Computed values

* Ru2TaTi (Fm-3m, no. 225): MACE-MPA-0 (machine-learned potential) (remark: without LO-TO splitting) highest phonon wavenumber at q = 0 (without LO–TO splitting) 228 1/cm